Relaxed structures from a DFT study of interstitial Ni at the In core of the 90° Shockley partial in InP (F-43m)

They can include metastable forms and reference structures, such as a clean host or a free molecule. Learned potentials proposed many of the starting structures, and made any amorphous part.

The defect in the dipole's cell (In288NiP288, charge +2), relaxed in r2SCAN:
577
Lattice="20.4103 -20.5032 0.021 22.9027 20.5032 -0.0398 0 0 16.707" pbc="T T T"
In 23.616 -16.651 0.021
P 23.511 -14.095 0.011
In 18.7 -13.242 0.011
In 25.886 -13.188 0.007
P 11.417 -10.674 0.023
In 21.09 -9.826 0.004
P 28.305 -7.259 0
In 23.548 -6.4 -0.002
In 30.704 -6.424 0.022
In 8.981 -6.34 0.014
P 30.784 -3.86 0.007
P 37.697 -3.928 -0.001
P 8.915 -3.755 0.015
In 3.974 -2.982 0.01
In 1.12 0.429 0.006
In 8.281 0.486 0.031
P 36.879 2.933 -0.007
P 14.903 3.101 -0.012
In 17.345 3.869 -0.009
In 24.482 3.869 -0.017
P 17.41 6.415 0.002
P 24.596 6.424 -0.008
P 31.881 6.358 0.039
In 34.305 7.243 -0.006
In 12.664 7.276 -0.016
In 19.814 7.267 -0.007
In 27.02 7.273 -0.001
P 12.652 9.808 -0.008
P 19.833 9.82 0.002
P 27.062 9.837 -0.006
In 15.049 10.639 0.033
In 22.232 10.687 -0.01
In 29.482 10.698 0.008
P 22.186 13.246 -0.015
P 29.467 13.272 -0.014
In 17.397 14.029 -0.004
In 24.591 14.101 -0.021
In 19.643 17.493 -0.031
P 3.555 -0.441 0.076
In 31.864 3.778 0.112
P 15.01 13.182 0.088
In 33.187 -3.085 0.288
P 33.935 -0.615 0.902
P 36.008 -0.629 1.742
In 11.639 0.663 1.931
In 12.676 -6.351 2.04
P 12.762 -3.765 1.969
In 15.259 -2.957 2.044
P 30.049 -0.497 2.002
P 15.68 -0.41 1.992
P 22.932 -0.432 2.046
In 18.142 0.431 2.034
In 25.379 0.446 1.985
In 40.855 0.446 2.04
In 23.231 17.509 2.049
P 22.853 20.055 2.047
P 17.629 -17.51 2.091
In 20.037 -16.649 2.099
P 19.914 -14.096 2.096
P 27.079 -14.043 2.082
In 15.03 -13.277 2.099
In 22.317 -13.239 2.099
P 15.038 -10.696 2.093
P 22.287 -10.684 2.089
P 29.448 -10.658 2.087
In 31.859 -9.883 2.093
In 10.211 -9.777 2.114
In 17.465 -9.835 2.094
In 24.683 -9.817 2.094
P 31.847 -7.35 2.093
P 17.522 -7.265 2.092
P 24.722 -7.264 2.084
P 10.229 -7.184 2.103
In 19.949 -6.413 2.087
In 27.121 -6.419 2.085
P 20.099 -3.851 2.084
P 27.228 -3.862 2.071
P 5.244 -3.806 2.107
In 36.518 -3.14 2.102
In 22.525 -2.974 2.071
In 29.624 -3.037 2.091
In 7.663 -2.907 2.136
In 4.82 0.439 2.126
P 4.398 2.979 2.082
P 18.47 2.974 2.076
P 25.699 2.992 2.057
P 11.367 3.155 2.116
In 35.544 3.715 2.08
In 28.158 3.824 2.069
In 6.744 3.923 2.072
In 20.882 3.851 2.07
In 13.783 3.954 2.105
P 35.507 6.312 2.069
P 20.991 6.406 2.081
P 28.238 6.392 2.08
P 13.83 6.478 2.093
In 30.673 7.235 2.131
In 9.051 7.313 2.058
In 16.243 7.267 2.097
In 23.398 7.28 2.08
P 16.244 9.808 2.115
P 23.436 9.839 2.08
P 30.703 9.818 2.096
In 18.638 10.663 2.092
In 25.849 10.699 2.08
P 18.589 13.213 2.093
P 25.822 13.263 2.071
In 20.975 14.085 2.075
In 28.238 14.131 2.076
P 20.845 16.641 2.057
In 34.229 -6.533 2.223
P 7.31 -0.354 2.229
P 33.032 2.883 2.249
P 34.168 -3.997 2.41
In 32.352 0.416 2.649
P 12.362 -0.493 4.03
In 28.826 0.429 4.033
In 37.089 0.425 3.992
In 11.606 -2.976 4.114
P 26.439 -0.441 4.12
P 39.572 -0.439 4.057
In 1.15 0.433 4.147
In 21.734 0.437 4.135
P 36.851 2.967 4.149
In 39.291 3.833 4.132
In 24.491 3.854 4.145
P 24.449 16.65 4.141
In 19.644 17.525 4.133
P 21.232 -17.522 4.185
In 23.625 -16.657 4.195
P 16.278 -14.111 4.181
P 23.507 -14.105 4.187
In 18.697 -13.252 4.182
In 25.894 -13.238 4.191
P 11.42 -10.687 4.193
P 18.68 -10.692 4.176
P 25.854 -10.691 4.182
In 28.246 -9.858 4.182
In 13.837 -9.791 4.175
In 21.092 -9.835 4.178
P 21.144 -7.276 4.169
P 28.249 -7.321 4.177
P 13.868 -7.204 4.159
In 30.662 -6.585 4.188
In 16.313 -6.373 4.168
In 23.548 -6.404 4.17
In 9.023 -6.266 4.199
P 30.642 -4.064 4.165
P 37.709 -3.902 4.203
P 16.43 -3.798 4.166
P 23.687 -3.848 4.159
P 9.047 -3.651 4.205
In 3.947 -2.989 4.185
In 18.9 -2.974 4.161
In 26.093 -2.987 4.157
P 3.567 -0.443 4.165
P 19.273 -0.428 4.156
In 14.74 0.444 4.198
P 29.351 2.947 4.179
P 14.926 2.995 4.154
P 22.065 2.984 4.151
P 7.861 3.12 4.179
In 17.325 3.852 4.172
In 10.214 4.024 4.245
P 31.876 6.348 4.242
P 17.407 6.401 4.183
P 24.606 6.416 4.159
P 10.244 6.541 4.16
In 34.308 7.227 4.163
In 12.653 7.313 4.184
In 19.808 7.258 4.172
In 27.028 7.276 4.163
P 12.644 9.844 4.178
P 19.83 9.81 4.176
P 27.075 9.846 4.163
In 15.056 10.625 4.213
In 22.227 10.681 4.169
In 29.497 10.721 4.176
P 22.181 13.237 4.162
P 29.504 13.306 4.161
In 17.4 14.047 4.187
In 24.583 14.094 4.156
In 31.848 3.769 4.332
P 15.031 13.16 4.264
In 8.361 0.609 4.396
In 32.928 -3.121 4.489
P 32.251 -0.633 5.127
In 10.82 0.602 5.728
P 30.171 -0.629 5.945
P 36.127 -0.502 6.138
In 40.827 0.43 6.146
P 17.531 -7.256 6.243
P 20.104 -3.848 6.237
In 29.584 -3.123 6.237
In 22.528 -2.974 6.245
P 22.917 -0.432 6.222
In 25.335 0.46 6.225
P 11.433 3.044 6.23
P 25.677 3.003 6.244
In 20.895 3.847 6.244
In 28.12 3.852 6.239
P 13.835 6.433 6.248
In 23.405 7.269 6.249
P 25.803 13.24 6.244
In 20.977 14.096 6.247
In 28.216 14.097 6.243
P 20.84 16.654 6.225
In 23.228 17.521 6.227
P 22.864 20.072 6.19
P 17.604 -17.522 6.264
In 20.02 -16.664 6.271
P 19.904 -14.108 6.273
P 27.077 -14.056 6.294
In 22.309 -13.251 6.277
In 15.073 -13.236 6.27
P 15.057 -10.67 6.257
P 22.279 -10.694 6.27
P 29.446 -10.655 6.279
In 31.854 -9.864 6.294
In 10.215 -9.786 6.282
In 17.48 -9.82 6.26
In 24.675 -9.827 6.269
P 24.709 -7.274 6.263
P 31.847 -7.328 6.301
P 10.231 -7.195 6.28
In 19.955 -6.407 6.251
In 27.11 -6.447 6.27
In 12.673 -6.333 6.269
P 5.201 -3.85 6.266
P 27.191 -3.894 6.259
P 12.746 -3.743 6.282
In 36.511 -3.049 6.276
In 7.605 -2.931 6.276
In 15.252 -2.933 6.284
P 6.997 -0.434 6.312
In 4.624 0.427 6.3
In 18.137 0.432 6.288
P 4.371 2.982 6.274
P 18.488 2.977 6.253
In 35.638 3.838 6.279
In 6.73 3.901 6.292
In 13.816 3.889 6.255
P 20.999 6.404 6.256
P 28.226 6.411 6.259
P 35.556 6.398 6.254
In 9.048 7.312 6.266
In 16.235 7.26 6.275
In 30.659 7.258 6.306
P 16.244 9.804 6.298
P 23.433 9.828 6.254
P 30.698 9.832 6.27
In 18.64 10.655 6.265
In 25.845 10.68 6.252
P 18.598 13.204 6.265
In 34.24 -6.523 6.368
P 15.682 -0.394 6.383
P 33.217 2.938 6.431
P 34.193 -3.982 6.485
In 33.846 0.463 6.822
P 10.536 -0.474 8.046
P 26.626 -0.427 8.243
In 29.119 0.437 8.185
In 37.367 0.401 8.171
P 13.902 -7.253 8.326
P 21.138 -7.263 8.346
In 16.338 -6.411 8.34
In 23.546 -6.395 8.349
P 16.488 -3.853 8.326
P 23.693 -3.834 8.337
In 18.934 -2.994 8.335
In 26.1 -2.955 8.337
In 11.267 -2.942 8.266
P 19.374 -0.46 8.317
P 39.758 -0.454 8.283
In 21.775 0.443 8.313
P 36.879 2.932 8.347
P 7.931 2.983 8.344
P 22.071 2.99 8.336
P 29.383 2.977 8.307
P 15.015 3.114 8.34
In 39.294 3.846 8.328
In 10.283 3.908 8.324
In 17.391 3.914 8.345
In 24.489 3.867 8.335
P 10.255 6.448 8.328
P 24.597 6.421 8.344
In 34.304 7.239 8.347
In 12.653 7.267 8.335
In 19.839 7.291 8.347
P 12.649 9.802 8.344
P 27.051 9.823 8.347
In 22.24 10.696 8.343
P 29.438 13.237 8.339
P 22.185 13.252 8.338
In 17.397 14.03 8.349
In 24.589 14.101 8.333
P 24.456 16.657 8.317
In 19.645 17.494 8.323
P 21.216 -17.524 8.365
In 23.605 -16.654 8.377
P 16.281 -14.099 8.364
P 23.509 -14.097 8.368
In 18.7 -13.243 8.362
In 25.887 -13.195 8.367
P 11.417 -10.68 8.375
P 18.676 -10.681 8.353
P 25.872 -10.649 8.361
In 13.845 -9.824 8.352
In 21.089 -9.825 8.355
In 28.274 -9.81 8.368
P 28.304 -7.259 8.362
In 8.947 -6.391 8.369
In 30.703 -6.423 8.377
P 30.783 -3.859 8.361
P 37.698 -3.927 8.353
P 8.849 -3.832 8.368
In 3.961 -2.988 8.363
P 3.535 -0.448 8.419
In 1.107 0.426 8.358
In 8.163 0.412 8.4
P 31.879 6.355 8.391
P 17.446 6.451 8.357
In 27.018 7.263 8.352
P 19.844 9.838 8.356
In 15.045 10.637 8.386
In 29.47 10.673 8.361
P 15.009 13.182 8.442
In 14.567 0.603 8.496
In 31.862 3.776 8.464
In 33.188 -3.085 8.642
P 33.936 -0.615 9.256
In 12.078 0.581 9.742
P 36.009 -0.629 10.096
P 12.762 -3.754 10.27
In 25.391 0.449 10.336
P 17.626 -17.512 10.447
P 27.084 -14.061 10.439
P 15.038 -10.699 10.448
P 22.284 -10.682 10.443
P 29.452 -10.687 10.447
In 31.856 -9.887 10.442
In 17.465 -9.838 10.444
In 24.679 -9.813 10.447
P 31.845 -7.353 10.447
P 17.524 -7.271 10.439
P 24.719 -7.259 10.438
In 19.948 -6.413 10.437
In 27.118 -6.413 10.441
In 12.677 -6.333 10.376
P 20.104 -3.851 10.432
P 27.224 -3.856 10.426
In 22.528 -2.969 10.423
In 29.622 -3.035 10.445
In 15.283 -2.941 10.389
P 15.92 -0.45 10.406
P 30.042 -0.494 10.355
P 22.95 -0.428 10.395
In 18.291 0.427 10.426
In 40.859 0.444 10.399
P 4.391 2.975 10.438
P 11.444 3.008 10.386
P 18.51 2.982 10.429
P 25.703 2.995 10.413
In 35.543 3.714 10.434
In 28.16 3.825 10.424
In 6.745 3.9 10.397
In 20.905 3.859 10.43
In 13.793 3.953 10.396
P 35.506 6.311 10.424
P 21.006 6.413 10.436
P 28.239 6.391 10.435
P 13.844 6.481 10.435
In 9.067 7.276 10.414
In 16.25 7.275 10.443
In 23.408 7.282 10.435
P 23.437 9.84 10.435
P 30.704 9.814 10.449
In 18.64 10.668 10.446
In 25.848 10.694 10.435
P 18.589 13.218 10.448
P 25.811 13.255 10.425
In 20.976 14.088 10.43
In 28.226 14.114 10.43
P 20.844 16.643 10.413
In 23.231 17.509 10.407
P 22.86 20.057 10.412
In 20.033 -16.65 10.456
P 19.911 -14.096 10.451
In 15.029 -13.279 10.454
In 22.313 -13.238 10.452
In 10.214 -9.781 10.469
P 10.233 -7.193 10.452
P 5.22 -3.827 10.461
In 36.518 -3.142 10.456
In 7.641 -2.944 10.491
In 4.759 0.429 10.489
In 30.674 7.232 10.486
P 16.247 9.815 10.468
In 34.228 -6.535 10.576
P 7.212 -0.403 10.601
P 33.03 2.883 10.603
P 34.168 -3.999 10.764
In 32.348 0.416 11
P 12.382 -0.487 12.094
In 37.088 0.425 12.346
In 11.643 -2.936 12.421
P 39.571 -0.44 12.414
In 28.825 0.43 12.391
P 21.231 -17.522 12.542
In 23.623 -16.656 12.547
P 16.276 -14.111 12.536
P 23.505 -14.105 12.541
In 18.695 -13.251 12.536
In 25.891 -13.238 12.534
P 18.677 -10.691 12.531
P 25.852 -10.691 12.532
In 28.248 -9.863 12.529
In 13.835 -9.786 12.526
In 21.088 -9.833 12.531
P 21.14 -7.274 12.523
P 28.249 -7.325 12.528
P 13.867 -7.199 12.501
In 30.661 -6.587 12.541
In 16.319 -6.39 12.52
In 23.544 -6.4 12.524
In 9.031 -6.262 12.541
P 30.641 -4.065 12.517
P 16.446 -3.824 12.508
P 23.685 -3.844 12.514
P 9.071 -3.648 12.543
In 3.947 -2.995 12.543
In 18.911 -2.98 12.514
In 26.091 -2.981 12.513
P 19.376 -0.446 12.547
P 26.437 -0.435 12.481
In 1.151 0.432 12.522
In 14.743 0.405 12.471
In 21.805 0.439 12.512
P 29.352 2.949 12.536
P 14.924 2.975 12.468
P 22.079 2.99 12.517
P 36.85 2.967 12.504
P 7.873 3.105 12.524
In 17.318 3.842 12.501
In 39.29 3.833 12.488
In 10.265 3.911 12.46
In 24.501 3.86 12.506
P 17.41 6.395 12.528
P 24.611 6.421 12.518
P 10.27 6.451 12.506
In 34.308 7.228 12.519
In 12.653 7.309 12.511
In 19.809 7.257 12.521
In 27.033 7.28 12.519
P 12.639 9.839 12.528
P 19.831 9.81 12.529
P 27.078 9.849 12.518
In 22.228 10.68 12.523
In 29.501 10.724 12.528
P 22.18 13.237 12.518
P 29.51 13.308 12.512
In 17.398 14.046 12.542
In 24.582 14.093 12.512
P 24.448 16.649 12.499
In 19.643 17.525 12.489
P 11.42 -10.686 12.55
P 37.708 -3.903 12.558
P 3.569 -0.447 12.56
P 31.876 6.349 12.598
In 15.053 10.621 12.563
P 15.029 13.157 12.618
In 8.253 0.589 12.724
In 31.847 3.77 12.687
In 32.927 -3.122 12.842
P 32.25 -0.633 13.479
In 10.834 0.563 13.746
P 30.171 -0.63 14.3
P 36.124 -0.503 14.49
In 40.824 0.431 14.504
In 13.842 3.928 14.539
P 17.605 -17.521 14.619
In 20.02 -16.662 14.627
P 19.902 -14.106 14.628
P 27.081 -14.046 14.639
In 15.072 -13.232 14.624
In 22.306 -13.248 14.629
P 15.055 -10.665 14.611
P 22.277 -10.692 14.623
P 29.452 -10.673 14.619
In 31.855 -9.867 14.645
In 10.217 -9.777 14.637
In 17.48 -9.822 14.617
In 24.672 -9.825 14.617
P 17.53 -7.26 14.603
P 24.707 -7.273 14.614
P 10.236 -7.182 14.63
In 19.955 -6.411 14.61
In 27.108 -6.445 14.619
In 12.677 -6.326 14.611
P 20.106 -3.853 14.598
P 27.19 -3.893 14.611
P 5.222 -3.841 14.621
P 12.756 -3.732 14.608
In 29.583 -3.123 14.591
In 15.265 -2.975 14.617
In 22.53 -2.976 14.605
In 36.509 -3.049 14.629
In 7.639 -2.948 14.615
P 15.713 -0.436 14.649
P 22.936 -0.436 14.613
In 18.171 0.432 14.616
In 25.349 0.462 14.599
P 4.388 2.986 14.623
P 11.455 3.034 14.613
P 18.465 2.977 14.603
P 25.682 3.005 14.606
In 20.883 3.847 14.6
In 35.637 3.839 14.633
In 6.74 3.92 14.627
In 28.125 3.857 14.597
P 20.993 6.403 14.61
P 28.229 6.416 14.616
P 35.556 6.4 14.609
P 13.834 6.459 14.591
In 9.063 7.291 14.586
In 16.242 7.263 14.615
In 23.401 7.27 14.604
P 23.435 9.829 14.609
P 30.701 9.84 14.625
In 18.641 10.654 14.617
In 25.848 10.684 14.606
P 18.598 13.202 14.62
P 25.812 13.246 14.598
In 20.978 14.095 14.602
In 28.227 14.104 14.595
P 20.841 16.653 14.581
In 23.229 17.521 14.584
P 22.859 20.071 14.556
P 31.846 -7.331 14.653
In 34.239 -6.525 14.721
P 7.056 -0.442 14.725
In 4.658 0.435 14.68
In 30.661 7.264 14.662
P 16.245 9.805 14.651
P 34.192 -3.983 14.838
P 33.217 2.938 14.785
In 33.844 0.463 15.174
Ni 12.073 1.337 15.975
P 10.837 -0.368 16.445
In 29.125 0.437 16.542
In 37.363 0.402 16.523
In 11.371 -2.93 16.649
P 39.751 -0.456 16.636
P 26.635 -0.431 16.61
In 14.506 0.58 16.638
P 21.226 -17.521 16.717
P 16.281 -14.097 16.717
P 18.676 -10.68 16.711
P 25.873 -10.644 16.708
In 13.844 -9.817 16.706
In 28.275 -9.81 16.704
P 21.139 -7.266 16.704
P 13.897 -7.242 16.68
In 16.338 -6.412 16.699
P 16.48 -3.851 16.69
P 23.695 -3.839 16.695
In 18.93 -3.001 16.691
In 26.102 -2.959 16.693
P 19.33 -0.459 16.689
In 21.748 0.441 16.682
P 7.926 3.022 16.697
P 22.058 2.988 16.69
P 29.387 2.977 16.663
In 39.293 3.848 16.681
In 10.257 3.964 16.68
P 10.257 6.488 16.681
P 24.467 16.659 16.67
